First-principles data

trigonal MgGeTeO6 (space group P312) by r2SCAN+U+rVV10 => net moment 0.00 μB per atom
monoclinic Fe7Al (space group C2/m), (010) face by r2SCAN => surface energy 2.43 J/m²
triclinic NbBi2Sb (space group P1) by r2SCAN+rVV10 => volume 28.5 Å³ per atom
MnTcO3 (space group R3c), transition: Néel by HSE06 fit to orders, Monte Carlo => Néel temperature by the fit to orders in HSE06 365 K
K2Ag4CdF16 (space group P422), (112) surface by r2SCAN => ionization potential 8.70 eV
rhombohedral Ta2MoFe6 (space group R-3m) by PBEsol => volume 12.2 Å³ per atom
GaSnTaS5 (space group P-1) by r2SCAN+rVV10 => density 4.91 g/cm³, energy above competing phases 49 meV/atom, cohesive energy 4.61 eV/atom, states at Fermi level 0.27 per eV per atom
hexagonal Cr2RuS5 (space group P6_3/mmc) by r2SCAN+rVV10 => density 4.20 g/cm³, energy above competing phases 215 meV/atom, cohesive energy 4.42 eV/atom, states at Fermi level 0.05 per eV per atom
trigonal BaScCo3 (space group P3m1) by r2SCAN => net moment 0.80 μB per atom
monoclinic ScS2 (space group C2/m) by r2SCAN+rVV10 => volume 20.9 Å³ per atom
Li2AgAsS4 (space group I-4), light: 520, lifetime: 1, gap: HSE06, bands: semilocal, shift: -0.34 by HSE06, with r2SCAN's spin-orbit correction and a shift set by hand (remark: with an input set by hand) => calculated band gap in the cell 2.32 eV
Zr4Ru (space group I4/m), (130) surface by r2SCAN => work function 3.63 eV